1. AlCl₃, 2D sheet, -1% biaxial strain in its plane: WC theoretical E_gap 5.58 eV